We ran ωB97X-D3(BJ) on gaseous Hf(SiCl2I)I3 and found that its dipole moment μ is 1.17 D.
We ran rev-vdW-DF2 on gaseous Ga2(C5H10N)2H4 (C5H10N has SMILES C1CC[N-]CC1) (from the crystal with space group P21/c, 2 formula units per primitive cell) and found that its dipole moment μ is 0.00 D, its lowest vibrational frequency in the harmonic approximation is 12 1/cm and its mean Ga-N bond length is 2.033 angstrom.
When an isolated V⁰–Y⁰ atom pair (for the lowest state found, signed by the polarity of the yttrium end) is calculated with scalar-relativistic r2SCAN, the μ at 2 Å separation is 2.26 D and the μ at 2.2 Å separation is 0.36 D.
When gaseous TaF5(OH2) (name: aquapentafluorotantalum) is calculated with ωB97M-V without VV10//ωB97X-D3(BJ), the μ is 4.37 D.
We ran ωB97X-D3(BJ) on gaseous Hf(Si(OH)3)I3 and found that its dipole moment μ is 3.55 D.
When gaseous SiF4 is calculated with ωB97X-D3(BJ), the dipole moment μ is 0.00 D.
We ran scalar-relativistic r2SCAN on an isolated Sc⁰–Sr⁰ atom pair (for the lowest state found, signed by the polarity of the strontium end) and found that its μ at 2 Å separation is 1.72 D, its μ at 2.2 Å separation is 2.60 D, its μ at 2.4 Å separation is 2.80 D, its μ at 2.6 Å separation is 0.30 D, its μ at 2.8 Å separation is 0.70 D and its μ at 3 Å separation is 1.00 D.
When gaseous In2(C7H13N2)2(Me)4 (C7H13N2 has SMILES CC(C)[N-]C1=NCCC1) (from the crystal with space group P21/c, 2 formula units per primitive cell, hypothetical packing copied from the Al analogue) is calculated with rev-vdW-DF2, the dipole moment μ is 0.00 D, the mean In-N bond length is 2.240 angstrom and the mean In-C bond length is 2.187 angstrom.
We ran ωB97M-V without VV10//ωB97X-D3(BJ) on gaseous B(OEt) (name: ethoxoboron) and found that its μ is 4.33 D.
When gaseous Hf(NH2)(NMe2)2 (name: amidobis(dimethylamido)hafnium) is calculated with ωB97M-V without VV10//ωB97X-D3(BJ), the μ is 0.08 D.
When gaseous Si(tBu)(NMe2)3 is calculated with PBE0-D3(BJ), the electric dipole moment is 0.39 D, the energy of the highest-lying occupied molecular orbital is -6.00 eV, the computed energy difference between the LUMO and the HOMO is 5.74 eV, the zero-point vibrational energy is 974.6 kJ mol⁻¹, the molar entropy under standard conditions of pressure, 298 K is 594 J/(mol K) and the strongest infrared absorption peak, harmonic wavenumber is 1019 1/cm.
We ran ωB97M-V without VV10//ωB97X-D3(BJ) on gaseous Mo(NtBu) (name: (tert-butylimido)molybdenum) (remark: a ground state's spin is unsure) and found that its μ is 0.58 D.
We ran PBE0-D3(BJ) on gaseous YCl2(OiPr) and found that its electric dipole moment is 3.46 D, its energy of the highest-lying occupied molecular orbital is -8.23 eV, its computed energy difference between the LUMO and the HOMO is 5.98 eV, its zero-point vibrational energy is 261.5 kJ mol⁻¹, its molar entropy under standard conditions of pressure, 298 K is 451 J/(mol K) and its strongest infrared absorption peak, harmonic wavenumber is 1202 1/cm.
When an isolated pair of neutral Cl and Ta atoms (lowest electronic state found, positive if the Ta end is positive) is calculated with scalar-relativistic r2SCAN, the μ at 0.3 Å separation is -2.09 D, the μ at 0.35 Å separation is -1.04 D, the μ at 0.4 Å separation is -4.22 D, the μ at 0.45 Å separation is -3.72 D, the μ at 0.5 Å separation is -3.54 D and the μ at 0.6 Å separation is -3.21 D.
We ran ωB97M-V without VV10//ωB97X-D3(BJ) on gaseous CoCl (name: cobalt monochloride) and found that its μ is 5.11 D.
When gaseous MgCp(SMe) is calculated with PBE0-D3(BJ), the electric dipole moment is 2.30 D, the energy of the highest-lying occupied molecular orbital is -6.12 eV, the computed energy difference between the LUMO and the HOMO is 5.47 eV, the zero-point vibrational energy is 322.0 kJ mol⁻¹, the molar entropy under standard conditions of pressure, 298 K is 406 J/(mol K) and the strongest infrared absorption peak, harmonic wavenumber is 806 1/cm.